Computed values

Cu4Sc3Ge4 (Immm, #71) by r²SCAN → G 72.2 GPa, elastic modulus (E) 180 GPa, negative ratio of transverse to axial strain 0.25, mass per unit volume 6.52 g cm⁻³, modulus of hydrostatic compression 118 GPa, universal anisotropy index (5G_V/GR + KV/KR − 6) 0.10
Ga3Ba2Ge (Fmmm, #69) by r²SCAN (remark: metallic, and in good metals electrons carry most of the heat) → Pugh's ductility index (B/G) 1.20, longitudinal sound velocity vL 4.19 km s⁻¹, transverse speed of sound 2.63 km s⁻¹, mean acoustic wave velocity 2.90 km s⁻¹, Debye temperature θD 283 K, minimum lattice thermal conductivity 0.57 W/m-K